{"compound": "orthorhombic Hf-Ta-W compound HfTa5W6", "space_group": "Immm", "system": "(001) surface, 20.5 Å slab", "method": "DFT-PBEsol", "theoretical band gap [eV]": 0.00}
{"compound": "Sc3InGaN5", "space_group": "Imm2", "system": "(010) surface, 6.8 Å film", "method": "DFT-HSE06", "theoretical band gap [eV]": 1.98}
{"compound": "orthorhombic Zr-Co compound Zr4Co", "space_group": "Ibam", "system": "(010) surface, 18.9 Å slab", "method": "N12", "theoretical band gap [eV]": 0.00}
{"compound": "trigonal WTiSiC3", "space_group": "P3m1", "system": "(11-20) surface, 4.7 Å slab", "method": "DFT-HSE06", "theoretical band gap [eV]": 0.28}
{"compound": "BaSrZnP2", "space_group": "Cmc21", "system": "(100) surface, 6.4 Å film", "method": "DFT-HSE06", "theoretical band gap [eV]": 1.69}
{"compound": "monoclinic Ca2PtAs2 (calcium platinum arsenide)", "space_group": "C2/m", "system": "(110) surface, 7.9 Å slab", "method": "DFT-PBEsol", "theoretical band gap [eV]": 0.00}
{"compound": "rhombohedral FrOsF6 (francium osmium fluoride)", "space_group": "R-3", "system": "(11-20) surface, 4.0 Å slab", "method": "DFT-r2SCAN", "theoretical band gap [eV]": 2.12}
{"compound": "orthorhombic ordered GeS0.5Te0.5", "space_group": "Pmc21", "system": "nanosheet, 1L nanosheet", "method": "HISS", "theoretical band gap [eV]": 1.51}
{"compound": "rhombohedral Sc-Hf-Rh-Zn compound ScHf2Rh4Zn", "space_group": "R-3m", "method": "DFT-r2SCAN", "theoretical band gap [eV]": 0.00}
{"compound": "ScSbSe3", "space_group": "P21/m", "method": "vdW-DF-cx", "theoretical band gap [eV]": 0.60}
{"compound": "hexagonal Ti2Co3Si (titanium cobalt silicide)", "space_group": "P63/mmc", "method": "SOGGA", "theoretical band gap [eV]": 0.00}
{"compound": "HfGeTe", "system": "(100) slab, ~10 Å thick", "method": "HSEsol+SOC", "theoretical band gap [eV]": 0.00}
{"compound": "wurtzite lithium bromide", "space_group": "P63mc", "system": "(10-10) surface, 14.3 Å slab", "experimental value": "bulk LiBr (Fm-3m): band gap 7.9 eV", "method": "PBEsol+D3", "theoretical band gap [eV]": 4.90}
{"compound": "trigonal Ba2SrS3 (barium strontium sulfide)", "space_group": "P-3m1", "system": "(10-10) surface, 15.2 Å slab", "method": "HSEsol", "theoretical band gap [eV]": 2.17}
{"compound": "GaScInN3", "space_group": "Cc", "method": "SOGGA11", "theoretical band gap [eV]": 1.97}
{"compound": "Sc3Ir2Ni", "space_group": "P4/mmm", "system": "(101) surface, 12.0 Å film", "method": "r²SCAN-L", "theoretical band gap [eV]": 0.00}